First-principles data

According to r2SCAN meta-GGA, the (02-21) surface of Ag3AuS2 (space group R-3m) has a surface energy of 0.2 J/m2. According to TASK, Ca3MoO6 (space group P21/c) has a theoretical excess of the least direct gap over the band gap in TASK of 0.24 eV.